Computed values

We ran r²SCAN on a single cadmium impurity atom in titanium tantalum carbide (TiTa3C4) [Pm-3m, No. 221] and found that its ΔH_sol(Cd on Ti site) is 4.05 eV, its heat of solution of cadmium on the titanium sublattice at the solubility limit is 4.05 eV and its volume change per Cd atom substituting for Ti is 5.7 Å³.